Task: estimate the DFT-r2SCAN result for a thin (110)-oriented layer of Ti2TaIr (~9 Å thick).
Answer: density of states within about 0.2 eV of the Fermi energy 0.845 states/eV per atom

Task: estimate the BEEF-vdW result for SrCa2Mg2Ga2 (space group R-3m, no. 166).
Answer: density of states within about 0.2 eV of the Fermi energy 0.474 states/eV per atom

Q: What does r²SCAN+D3(BJ) give for V3W2Al (space group P4/mmm, no. 123)?
A: The density of states within about 0.2 eV of the Fermi energy is 0.708 states/eV per atom.

Task: estimate the HSE12s result for TaCo3 (space group I4/mmm, no. 139).
Answer: density of states within about 0.2 eV of the Fermi energy 0.347 states/eV per atom